Calculated properties

| compound | space group | method | result |
|---|---|---|---|
| Ti3Ir2NiAl3 | P-62m | MACE-MPA-0 (machine-learned potential) | frequency of the lowest Γ-point optical mode (negative values denote imaginary frequencies) 67.60 cm⁻¹ |
| CsRb2NaF4 | Imm2 | PBEsol | frequency of the lowest Γ-point optical mode (negative values denote imaginary frequencies) 16.43 cm⁻¹; relative permittivity εr (electronic contribution, averaged over directions) 2.184; zero-frequency electronic refractive index (directional average) 1.478 |